DFT results

compound	symmetry	case	functional	largest single-site spin moment (m_max) [μ_B]
K2CdSn	Cmcm	Al_Cd, substituted fraction x = 1/8	HSE06	0.027